DFT results

Formula & Symmetry & Case & Theory & Remark & Result \\
\hline
(101) surface of α-cristobalite SiO$_{2}$ with a single-silanol density of 4.9 nm⁻² & - & Sn atom (in C5H15N2O3Sn; bonded to O and 2 N, and to O of the surface) of the adsorbed product of the step O-SnMe(NMe2)2* + O3 → O-Sn(NMe2)2(OOOMe)* (earlier: SnMe(NMe2)3 binds at O-H and loses NMe2 as HNMe2), at a coverage of 0.61/nm² & HSE06 ΔSCF on r²SCAN+rVV10 geometries & its lab check passed, but had no case like this; its calibration, in a metal, may not carry over; the product may have lower forms & BE(Sn 3d5/2) relative to E$_{vac}$ of the surface prior to adsorption (single-line experimental calibration) 493.20 eV \\
amorphous In-Zn oxide (In:Zn = 1:5) & - & Zn atom (bonded to 4 O; 2.89 Å from the defect) at two interstitial H from a split H2 (charge 0; as one H on metal and a hydroxyl; the metals nearest to either H are Zn at 1.7 Å, Zn at 1.7 Å, Zn at 2.3 Å, Zn at 2.4 Å and Zn at 2.6 Å) & LAK on r²SCAN geometries & such values missed their lab check; a learned potential made the glass & ⁶⁷Zn quadrupole coupling constant (C_Q) 16.8 MHz \\
arsenic vacancy (V_As) close to the interface of indium-terminated InAs(001) with HfO$_{2}$ & - & 1.9 Å into the InAs from interface 1, the upper cation-terminated (001) face of InAs against HfO2, at a site bonded to 4 In, Fermi level at the VBM of InAs, against grey As & hybrid DFT (HSE06) & one site in one model; not converged with the cell's size; not checked against measurements & E$_{f}$ (q = +1) 2.02 eV \\
hydroxylated MgO(111) surface with 13.1 bridging OH groups per nm² & - & F atom (bonded to 3 Mg of the surface; accepting an H bond from O) of reacted CF2 (split into CHFO (with OH from the slab, with no bond to the surface) and F (on Mg)), at a coverage of 1.09/nm² & r²SCAN ΔSCF on r²SCAN+rVV10 geometries & its lab check passed, but had no case like this; other products may be lower & BE(F 1s) relative to E$_{vac}$ of the surface prior to adsorption (single-line experimental calibration) 688.74 eV \\
antipolar Pbca phase of HfO$_{2}$ with Sc substituted on 6.25% of the cation sites and 1.56% of the O sites vacant for charge compensation & - & film constrained in plane to the (001) net of the polar phase, biaxially strained by +1%, own lowest-energy orientation, alloy modeled by one Hf$_{30}$Sc$_{2}$O$_{63}$ SQS & DFT-PBEsol & not checked against measurements & min(a$_{pc}$, b$_{pc}$, c$_{pc}$) 4.962 Å; length of the middle pseudocubic axis 5.068 Å; longest pseudocubic lattice constant 5.273 Å \\
Ge & - & Sb–vacancy pair, at the measured lattice, charge 0, spin 1/2, about Cs symmetry, nucleus: Ge with 3 Ge at 2.45 Å and 1 Sb at 2.66 Å, 6.06 Å from the atom with the most spin & hybrid DFT (HSE06) & - & atomic spin population (Voronoi partitioning) 0.032 electrons; integrated s spin density inside the atomic PAW sphere 0.004 electrons; p-orbital spin population in the atom's PAW sphere 0.015 electrons \\
step Pt(CH$_{2}$CHCH$_{2}$)* + H* ⟶ CH$_{3}$CHCH$_{2}$* + Pt* on the Pt(111) slab & - & - & rev-vdW-DF2 & this method puts whole depositions too far uphill & surface reaction energy ΔE, each adsorbate in its own cell 0.50 eV \\
B at an W site in a-WSi$_{2}$ & - & arithmetic mean over sites & DFT (r2SCAN) & not checked against measurements; a learned potential made the glass; sites were chosen for an easy hop of the host's atom & energy barrier for hopping into an adjacent W vacancy 1.09 eV \\
the reaction SiHCl3* → SiHCl2* + Cl* on Si-terminated C54-TiSi2(111) precovered with 8.8 Si per nm² & - & 1.36 nm² cell & harmonic transition-state theory on RPBE//rev-vdW-DF2 & - & log₁₀(k_−1/s⁻¹), reverse step, per site with θ = 1 for each reacting adsorbate, T = 300 °C -0.9; log10 of the reactive uptake coefficient per gas-surface collision at T = 300 °C -16.1 \\
V_O defect in amorphous In-W-Zn oxide, In/W/Zn = 3/1/2 & - & - & HISS & a learned potential made the glass; not checked against measurements; single trapped electrons weren't searched, and may be lower in hybrids; some of its traps are shallow in r2SCAN, and may ionise in a larger cell; at some sites another trap is over 1 eV lower & spread (1σ) of the +2/0 defect transition level over sites 0.38 eV; transition energy E(+2/0), standard deviation over sites, after any downhill jump in each charge state 0.26 eV \\
Al replacing Si near the interface of SiO$_{2}$ on the polar Al$_{0.25}$Ga$_{0.75}$N surfaces & - & interface 1, a-SiO$_{2}$ on the metal face of Al$_{0.25}$Ga$_{0.75}$N(0001), 5.9 Å into the SiO$_{2}$, site coordinated by 4 O & hybrid DFT (HSE06) & one site in one model & integrated spin density in charge state 0 1 μ_B; nearest-neighbour distance of the Al atom (Al–O), q = 0 1.691 Å; q$_{IAO}$(Al), charge state 0 1.43 e; largest local magnetic moment by Hirshfeld analysis, on O, charge state 0 0.61 μ_B \\
N at the Σ9 (114)[1-10] symmetric tilt grain boundary in bcc W & - & one solute atom per 0.85 nm² & DFT (r2SCAN) & not checked against measurements & FS segregation energy with the solute in its most stable site on either fracture surface, interstitial site in bulk W as zero (negative = bound) -4.00 eV \\
reaction TiCpCl3* → TiCl3* + (Cp)* on Al-terminated γ-TiAl(110) precovered with 5.8 C2H5 per nm² & - & lateral cell area: 1.37 nm² & RPBE//rev-vdW-DF2 & the surface itself rearranges; the layer rearranges into a higher form than its reference, and a lower one may exist; may include a further rebuilding of the surface; only an estimate, as no saddle converged; it binds differently on the clean surface; the clean surface's value is doubtful & transition-state energy relative to that on the clean surface, both referenced to the gas phase 4.38 eV \\
Si(001)/SiO$_{2}$/HfO$_{2}$ stack & - & O atom (bonded to 2 Si at 1.61 to 1.65 Å with an angle of 135°; 2.6 Å from the defect's centre; 0.6 Å into the Si from the Si/SiO2 interface at the channel's upper face) at interstitial O (charge 0; 1.4 Å into the amorphous SiO2 from the Si/SiO2 interface at the channel's upper face) in a stack & HSE06 ΔSCF & atoms' shifts narrowly missed their lab check; one small model of the interface; atoms move off their sites; includes this model's interface dipole & shift in the oxygen 1s binding energy from its average in the interior of the amorphous SiO$_{2}$ on the channel's upper face in the structure without the defect -1.06 eV \\
glassy La$_{2}$Si$_{2}$O$_{7}$ & - & one He atom, at one cell's bottleneck, in a ring of 4 La and 4 O atoms, centred 1.65 Å from the nearest atom of the undisturbed glass, closest contact He to O 2.08 Å, at the transition state & r²SCAN+rVV10 & a learned potential made the glass; bonds of the glass change & highest harmonic vibrational wavenumber of the guest in the rigid glass 670 cm-1; ω$_{harm}$ of the guest (2nd highest mode, fixed host) 310 cm-1 \\
W$_{2}$C & P-31m & solute V atoms, rich limits from the elemental reference phases or the onset of spontaneous vacancy formation, neglecting secondary compound phases & PBEsol on r²SCAN geometries & not checked against measurements & Q$_{int}$ (equilibrium, W-rich, from the most stable site) 6.18 eV; Q$_{int}$ (equilibrium, C-rich, from the most stable site) 6.29 eV \\
beta-Ga$_{2}$O$_{3}$ & C2/m & P dopant on an O site, 4i site, CN = 3 (Ga), mean d = 1.87 Å & r²SCAN with HSE06 band edges & an unsure finite-size correction; the host's gap may be too narrow; this method missed its lab check & ε(+5/+1) − E$_{v}$ 2.22 eV; E$_{c}$ − ε(+5/+1) 1.97 eV \\
the reaction AlH2(iPr-amd)* → AlH2* + iPr-amd* on Al/Cu-terminated θ-CuAl2(101) & - & iPr-amd: N,N'-diisopropylacetamidinate & r²SCAN+rVV10//rev-vdW-DF2 & this method puts whole depositions too far uphill & surface reaction energy ΔE, each adsorbate in its own cell 0.41 eV \\
amorphous In-Ga-Zn oxide (In:Ga:Zn = 1:3:2) & - & In atom (bonded to 5 O at 2.04 to 2.17 Å), defect-free, quenched sample 6 & LAK on r²SCAN geometries & such values missed their lab check, which had only other elements; a learned potential made the glass & quadrupole coupling constant C_Q of ¹¹⁵In 281 MHz \\
Au(111) (clean surface) & - & ordered monolayer of the phosphonic acid C4H11O3P (R-PO(OH)2 → RPO3* + H2, R = butyl), 3.92 × 10¹⁴ molecules/cm², 2 per cell & rev-vdW-DF2 & without the herringbone reconstruction & number of gauche defects in the tails 0 per cell; number of adsorbate–surface bonds averaged over the molecules 3 per molecule; average O–Au bond length (molecule–surface) 2.14 Å \\
4H-SiC & - & Cl dopant on a C site complexed with a Be dopant on a Si site, 4H polytype, charge 0, spin 1/2, on the hexagonal site of C and the quasi-cubic site of Si, about C1 symmetry, nucleus: Si with 3 C at 1.83 Å, 1 Cl at 2.50 Å and 3 Si at 2.63 to 2.65 Å, with the most spin & PBEsol on HSE06 geometries & the isotropic part lacks core polarization & isotropic ²⁹Si hyperfine parameter A$_{iso}$ -79.4 MHz; axial component b of the ²⁹Si hyperfine tensor (A∥ = a + 2b) -38.2 MHz \\
Pt(111)/w-Al$_{0.67}$Sc$_{0.33}$N(0001)/Pt(111) capacitor in short circuit & - & 8 cation planes thick, ordered alloy with zigzag chains of the rarer cation, fcc Pt strained to fit the film, abrupt single-domain model, with Ti in place of the metal of the electrode's first plane at its top interface & PBEsol on r²SCAN+rVV10 geometries & not checked against measurements; an electrode reconstructed & polarisation-induced change in mean electron barrier Δφ$_{n}$ (both interfaces, up state minus down state) -0.18 eV; energy difference between the two polarisation directions (upward minus downward) 2.92 J m-2 \\
Si_C near the nitrided SiO$_{2}$/4H-SiC(11-20) interface & - & distance to interface 2: 2.1 Å, within 4H-SiC, site coordination: 4 Si & hybrid DFT (HSE06) & one site in one model; shallow levels aren't counted & favored charge state with the Fermi energy at the 4H-SiC VBM 2 e; stable charge state at the CBM of 4H-SiC 0.00 e \\
Pt(CH$_{3}$)$_{2}$(cod)(g) + SiH$_{2}$I$_{2}$(g) → Pt(CH$_{3}$)(cod)I(g) + SiH$_{2}$ICH$_{3}$(g) & - & cod: 1,5-cyclooctadiene & transition-state theory with Eckart tunneling on r²SCAN-D4//ωB97X-D3(BJ) & not checked against measurements; part of the path wasn't followed, so the barrier may be higher & log10(k$_{∞}$/cm³ molecule⁻¹ s⁻¹) at 100 °C -29.6; log10(k$_{∞}$/cm³ molecule⁻¹ s⁻¹) at 200 °C -26.9; log10(k$_{∞}$/cm³ molecule⁻¹ s⁻¹) at 300 °C -25.2; log10(k$_{∞}$/cm³ molecule⁻¹ s⁻¹) at 400 °C -23.9 \\